DFT results

HSE06+SOC predicts that holes in monoclinic ordered In0.75Al0.25N [Cm, no. 8] has a thermoelectric power (TEP) at room temperature with doping of 1e+18 per cubic centimetre of 515 μV K⁻¹, a thermoelectric power (TEP) at room temperature with doping of 1e+19 per cubic centimetre of 320 μV K⁻¹, a thermoelectric power (TEP) at room temperature with doping of 1e+20 per cubic centimetre of 151 μV K⁻¹ and a thermoelectric power (TEP) at room temperature with doping of 1e+21 per cubic centimetre of 89 μV K⁻¹.